Simulation summary

With r2SCAN+rVV10, we obtain for C₉H₁₃N₃O₃ (space group #2) an electron effective mass of 6.10 m₀. With r2SCAN, we obtain for Mg2IrPt (space group P4/mmm) a nearest-neighbour Mg–Ir distance of 2.67 angstrom and a nearest-neighbour Mg–Pt distance of 2.71 angstrom. Calculations on RbHfH₂Cl₈ (space group #2) with r2SCAN+rVV10 yield an effective mass of electrons in the layer plane of 12 m₀, a m_e* (DOS) of 7.9 m₀, an effective conduction band density of states (300 K) of 5.5e+20 per cm³, a separation between the lowest conduction band and the next one of the same spin of 3.56 eV, a spin splitting between the conduction band edges of 3.57 eV and a hole effective mass m_h* of 11 m₀. With r2SCAN, we obtain for the Mössbauer hyperfine parameters of 99Ru in filled skutterudite BaRu₄P₁₂ a Ru Mössbauer shift δ (w.r.t. Ru metal) of -0.26 mm/s, a quadrupolar coupling constant at the Ru nucleus of 0.55 mm/s, a principal component of the electric field gradient at the ruthenium site of 7.11 ×10²¹ V/m² and an asymmetry parameter of the electric field gradient at Ru of 0.00. With r2SCAN, we obtain for YPd₄Ge₂ (space group #136) a nearest-neighbour Pd–Ge distance of 2.51 angstrom and a nearest-neighbour Y–Ge distance of 3.08 angstrom. Calculations on CaMgPdGe₂ (space group #119) with r2SCAN yield a principal component of the electric field gradient at the calcium site of 0.66 ×10²¹ V/m², an asymmetry parameter of the electric field gradient at Ca of 0.00, an abs(C_Q) for Ca of 0.651 MHz, a highest ν_NQR(Ca) of 0.140 MHz, a principal component of the electric field gradient at the magnesium site of -0.20 ×10²¹ V/m² and an asymmetry parameter of the electric field gradient at Mg of 0.00. With r2SCAN, we obtain for SrMnCuAs₂ (space group #119) an incompressibility of 60 GPa. Calculations on BaAu₁₀Bi (space group #47) with r2SCAN yield a mean atoms-in-molecules (AIM) basin volume for Ba of 24.7 Å3, a mean atoms-in-molecules (AIM) basin volume for Au of 20.5 Å3 and a mean atoms-in-molecules (AIM) basin volume for Bi of 27.6 Å3.